NbWMo14 in P4/mmm; WC; electronic DOS in a window of about ±0.4 eV centered on the Fermi energy: 0.610 states/eV per atom
SrMg5Bi4 in P-3m1, substitutional La on the Sr site, sublattice concentration 1/4; DFT (r2SCAN); a: 4.755 angstrom; lattice parameter c: 15.31 angstrom; average distance from the dopant site to its 6 nearest neighbors: 3.372 angstrom; volumetric strain based on volume per atom: -0.052 %
Ag2CdGeTeS3 in P1; PET-OMat-S (machine-learned potential); cell volume per atom: 25.8 Å^3/atom
AgAl5 in P4/mmm; DFT (r2SCAN); electronic DOS in a window of about ±0.4 eV centered on the Fermi energy: 0.353 states/eV per atom